Calculated properties

When the reaction Co(tmeda)Cl2(g) + CH3OH(g) → Co(s) + CH3N(CH3)CHCHN(CH3)CH3(g) + HCHO(g) + H2(g) + 2 HCl(g) (tmeda: tetramethylethylenediamine) is calculated with optB88-vdW//rev-vdW-DF2 (remark: this method missed its lab check, putting depositions too far uphill), the reaction energy without zero-point or thermal corrections is 3.04 eV, the reaction Gibbs energy at 200 °C with all gaseous species at partial pressures of 1 bar is 0.50 eV, the reaction Gibbs energy at 300 °C with all gaseous species at partial pressures of 1 bar is 0.09 eV and the reaction Gibbs energy at 400 °C with all gaseous species at partial pressures of 1 bar is -0.32 eV.
We ran rev-vdW-DF2 on the reaction NiCp2(g) + 20 H2O(g) → Ni(s) + 10 CO2(g) + 25 H2(g) (remark: this method missed its lab check, putting depositions too far uphill) and found that its reaction energy without zero-point or thermal corrections is 6.92 eV, its reaction Gibbs energy at 200 °C with all gaseous species at partial pressures of 1 bar is -4.23 eV, its reaction Gibbs energy at 300 °C with all gaseous species at partial pressures of 1 bar is -5.66 eV and its reaction Gibbs energy at 400 °C with all gaseous species at partial pressures of 1 bar is -7.15 eV.
We ran optB88-vdW//rev-vdW-DF2 on the reaction Cu(hfac)(vtms)(g) + 21/16 O2(g) → Cu(s) + vtms(g) + 5/4 CF4(g) + 7/8 CO2(g) + 23/8 CO(g) + HF(g) (hfac: hexafluoroacetylacetonate, vtms: vinyltrimethylsilane, SiC5H12) (remark: this method missed its lab check, putting depositions too far uphill) and found that its reaction energy without zero-point or thermal corrections is -3.45 eV, its reaction Gibbs energy at 200 °C with all gaseous species at partial pressures of 1 bar is -7.27 eV, its reaction Gibbs energy at 300 °C with all gaseous species at partial pressures of 1 bar is -8.01 eV and its reaction Gibbs energy at 400 °C with all gaseous species at partial pressures of 1 bar is -8.73 eV.
We ran RPBE//rev-vdW-DF2 on the reaction Zr(CH3O)(MeCp)2(CH3)(g) + 11/4 [Al(CH3)2Cl]2(g) → ZrAl3(s) + 2/3 Al(CH3)3(g) + 11/6 AlCl3(g) + 11/3 cyclo[C(CH2)CHCHCHCH](g) + CO(g) + 25/2 H2(g) (remark: this method missed its lab check, putting depositions too far uphill) and found that its reaction energy without zero-point or thermal corrections is 15.47 eV, its reaction Gibbs energy at 200 °C with all gaseous species at partial pressures of 1 bar is 3.91 eV, its reaction Gibbs energy at 300 °C with all gaseous species at partial pressures of 1 bar is 2.02 eV and its reaction Gibbs energy at 400 °C with all gaseous species at partial pressures of 1 bar is 0.12 eV.
When the reaction 2 Pt(s) + SiH(CH3)3(g) → Pt2Si(s) + 1/2 C(s) + 5/2 CH4(g) is calculated with optB88-vdW//rev-vdW-DF2 (remark: not checked against measurements), the reaction energy without zero-point or thermal corrections is -2.30 eV, the reaction Gibbs energy at 200 °C with all gaseous species at partial pressures of 1 bar is -3.02 eV, the reaction Gibbs energy at 300 °C with all gaseous species at partial pressures of 1 bar is -3.17 eV and the reaction Gibbs energy at 400 °C with all gaseous species at partial pressures of 1 bar is -3.31 eV.
When the reaction Pt(CH3)2(CO)2(g) + 1/3 H2(g) → Pt(s) + 1/3 C2H4(g) + 2 CO(g) + 4/3 CH4(g) is calculated with rev-vdW-DF2 (remark: this method missed its lab check, putting depositions too far uphill), the reaction energy without zero-point or thermal corrections is 0.00 eV, the reaction Gibbs energy at 200 °C with all gaseous species at partial pressures of 1 bar is -1.46 eV, the reaction Gibbs energy at 300 °C with all gaseous species at partial pressures of 1 bar is -1.74 eV and the reaction Gibbs energy at 400 °C with all gaseous species at partial pressures of 1 bar is -2.02 eV.
When the reaction Ni(iPr-dad)2(g) + 2 H2(g) + 2 SiH4(g) → NiSi2(s) + 8 C2H4(g) + 4 NH3(g) (iPr-dad: 1,4-diisopropyl-1,4-diazabutadiene) is calculated with r2SCAN+rVV10//rev-vdW-DF2 (remark: this method missed its lab check, putting depositions too far uphill), the reaction energy without zero-point or thermal corrections is 1.61 eV, the reaction Gibbs energy at 200 °C with all gaseous species at partial pressures of 1 bar is -3.95 eV, the reaction Gibbs energy at 300 °C with all gaseous species at partial pressures of 1 bar is -5.16 eV and the reaction Gibbs energy at 400 °C with all gaseous species at partial pressures of 1 bar is -6.35 eV.
When the reaction 21/5 CuAl(s) + [CuI]3(g) → 4/5 Cu9Al4(s) + AlI3(s) is calculated with RPBE//rev-vdW-DF2 (remark: this method missed its lab check, putting depositions too far uphill), the reaction energy without zero-point or thermal corrections is -1.96 eV, the reaction Gibbs energy at 200 °C with all gaseous species at partial pressures of 1 bar is -0.97 eV, the reaction Gibbs energy at 300 °C with all gaseous species at partial pressures of 1 bar is -0.78 eV and the reaction Gibbs energy at 400 °C with all gaseous species at partial pressures of 1 bar is -0.60 eV.
We ran RPBE//rev-vdW-DF2 on the reaction Ru(tmm)(CO)3(g) + 4 H2O(g) → Ru(s) + 7 CO(g) + 7 H2(g) (tmm: trimethylenemethane) (remark: this method missed its lab check, putting depositions too far uphill) and found that its reaction energy without zero-point or thermal corrections is 8.23 eV, its reaction Gibbs energy at 200 °C with all gaseous species at partial pressures of 1 bar is 0.83 eV, its reaction Gibbs energy at 300 °C with all gaseous species at partial pressures of 1 bar is -0.37 eV and its reaction Gibbs energy at 400 °C with all gaseous species at partial pressures of 1 bar is -1.58 eV.
When the reaction MoF5(g) + 5/3 NH3(g) → MoN(s) + 1/3 N2(g) + 5 HF(g) is calculated with rev-vdW-DF2 (remark: this method missed its lab check, putting depositions too far uphill), the reaction energy without zero-point or thermal corrections is 0.88 eV, the reaction Gibbs energy at 200 °C with all gaseous species at partial pressures of 1 bar is -0.74 eV, the reaction Gibbs energy at 300 °C with all gaseous species at partial pressures of 1 bar is -1.04 eV and the reaction Gibbs energy at 400 °C with all gaseous species at partial pressures of 1 bar is -1.34 eV.
When the reaction 2 Ni(acac)2(g) + 13/2 [AlH(CH3)2]2(g) → Ni2Al3(s) + 4 Al(acac)(CH3)2(g) + 6 Al(CH3)3(g) + 13/2 H2(g) (acac: acetylacetonate) is calculated with RPBE//rev-vdW-DF2 (remark: this method missed its lab check, putting depositions too far uphill), the reaction energy without zero-point or thermal corrections is -7.66 eV, the reaction Gibbs energy at 200 °C with all gaseous species at partial pressures of 1 bar is -13.28 eV, the reaction Gibbs energy at 300 °C with all gaseous species at partial pressures of 1 bar is -14.35 eV and the reaction Gibbs energy at 400 °C with all gaseous species at partial pressures of 1 bar is -15.44 eV.
When the reaction Cu(hfac)2(g) + 7/3 Al(CH3)3(g) → CuAl2(s) + 1/3 Al(hfac)(CH3)2(g) + CF2CCHCCF(g) + 19/3 CH3F(g) + 10/3 CO(g) + 2/3 HF(g) (hfac: hexafluoroacetylacetonate) is calculated with RPBE//rev-vdW-DF2 (remark: this method missed its lab check, putting depositions too far uphill), the reaction energy without zero-point or thermal corrections is 4.61 eV, the reaction Gibbs energy at 200 °C with all gaseous species at partial pressures of 1 bar is -1.63 eV, the reaction Gibbs energy at 300 °C with all gaseous species at partial pressures of 1 bar is -2.87 eV and the reaction Gibbs energy at 400 °C with all gaseous species at partial pressures of 1 bar is -4.09 eV.
When the reaction Ir(hfac)(CO)2(g) + 1/2 SiH4(g) → Ir(s) + 1/2 SiH3OC(CF3)(CHC(CF3)(O))(g) + 1/2 Hhfac(g) + 2 CO(g) (Hhfac: hexafluoroacetylacetone (enol), hfac: hexafluoroacetylacetonate) is calculated with optB88-vdW//rev-vdW-DF2 (remark: this method missed its lab check, putting depositions too far uphill), the reaction energy without zero-point or thermal corrections is 1.04 eV, the reaction Gibbs energy at 200 °C with all gaseous species at partial pressures of 1 bar is -0.18 eV, the reaction Gibbs energy at 300 °C with all gaseous species at partial pressures of 1 bar is -0.42 eV and the reaction Gibbs energy at 400 °C with all gaseous species at partial pressures of 1 bar is -0.66 eV.
We ran r2SCAN+rVV10//rev-vdW-DF2 on the reaction HfI4(g) + 4 SiH2Cl2(g) → HfSi2(s) + 2 SiI2(g) + 8 HCl(g) (remark: this method missed its lab check, putting depositions too far uphill) and found that its reaction energy without zero-point or thermal corrections is 10.20 eV, its reaction Gibbs energy at 200 °C with all gaseous species at partial pressures of 1 bar is 6.89 eV, its reaction Gibbs energy at 300 °C with all gaseous species at partial pressures of 1 bar is 6.25 eV and its reaction Gibbs energy at 400 °C with all gaseous species at partial pressures of 1 bar is 5.60 eV.
We ran RPBE//rev-vdW-DF2 on the reaction MoO2Cl2(g) + 5/2 SiH4(g) → MoSi2(s) + 1/2 SiCl4(g) + 3 H2(g) + 2 H2O(g) (remark: this method missed its lab check, putting depositions too far uphill) and found that its reaction energy without zero-point or thermal corrections is -2.03 eV, its reaction Gibbs energy at 200 °C with all gaseous species at partial pressures of 1 bar is -2.66 eV, its reaction Gibbs energy at 300 °C with all gaseous species at partial pressures of 1 bar is -2.84 eV and its reaction Gibbs energy at 400 °C with all gaseous species at partial pressures of 1 bar is -3.03 eV.
We ran r2SCAN+rVV10//rev-vdW-DF2 on the reaction MoO2(acac)2(g) + 11 N2H4(g) → Mo(s) + 4 HCN(g) + 6 CO(g) + 18 NH3(g) (acac: acetylacetonate) (remark: this method missed its lab check, putting depositions too far uphill) and found that its reaction energy without zero-point or thermal corrections is -1.55 eV, its reaction Gibbs energy at 200 °C with all gaseous species at partial pressures of 1 bar is -14.65 eV, its reaction Gibbs energy at 300 °C with all gaseous species at partial pressures of 1 bar is -17.09 eV and its reaction Gibbs energy at 400 °C with all gaseous species at partial pressures of 1 bar is -19.52 eV.